First-principles data

Within HSE06, the lithium rhenium oxide Li₃ReO₄ (I-42m, #121) (pressure: 10 GPa) is found to have a calculated smallest direct gap of 1.755 eV. Within PBEsol, BaAg₂SiSe₂Te₂ (C2, #5) (remark: doubtful: the gap is so narrow that the bands may be crossed or inverted) is found to have a calculated smallest direct gap of 0.126 eV. Within HSE06, NaIrSSe (R3m, #160) is found to have a calculated smallest direct gap of 1.473 eV. Within r2SCAN0, LaYO4 (Cm) (on the lattice of LuYO4) is found to have a calculated smallest direct gap of 6.845 eV.